Simulation summary

Task: estimate the r2SCAN on HSE06 geometries result for V<sub>Y</sub> in cubic Y<sub>2</sub>O<sub>3</sub> (No. 206) (charge 0, spin 1/2, on the Y site with 6 O at a mean 2.28 Å, about C2 symmetry, nucleus: Y with 6 O at 2.23 to 2.35 Å, 5.02 Å from the atom with the most spin, mean of 2 alike).
Answer: net spin on the atom (in its Voronoi cell) 0.001 electrons

Task: estimate the a collision-limit estimate on CCSD(T)//PBE0-D3(BJ) result for the gas-phase reaction Si(OMe)3(OtBu) → Si(OMe)2(OtBu) + OMe (remark: not checked against measurements).
Answer: log10 of an upper bound on the high-pressure rate constant in s⁻¹ (200 °C) -38.4, log10 of an upper bound on the high-pressure rate constant in s⁻¹ (300 °C) -28.3 and log10 of an upper bound on the high-pressure rate constant in s⁻¹ (400 °C) -21.1

Q: What does rev-vdW-DF2 give for SiBr surface species on an WSi<sub>2</sub>(112) slab (tetragonal, Si-terminated)?
A: The net Bader charge on the adsorbate is -0.09 e, the work function change on adsorption (one adsorbate per 1.24 nm²) is 0.07 eV and the highest harmonic wavenumber of the adsorbate is 481 cm-1.

Task: estimate the HSE06 hybrid DFT result for an O vacancy (charge +1; the missing O was bonded to 1 In and 3 Zn; nearest metals Zn at 1.9 Å, Zn at 2.0 Å, Zn at 2.1 Å, In at 2.2 Å and Zn at 3.1 Å) in amorphous indium-zinc oxide (1:3 In:Zn) (remark: not checked against measurements; a learned potential made the glass; it may ionize in a larger cell).
Answer: energy relative to the mean of the two neighbouring charge states (positive if this form is never stable) 1.40 eV